DFT results

PBEsol gives YNbO$_4$ (#13) a formation energy of -3.30 eV per atom.
HSE06 predicts that PbCd3Se2Te2 (Cm) has a formation energy of -0.49 eV per atom.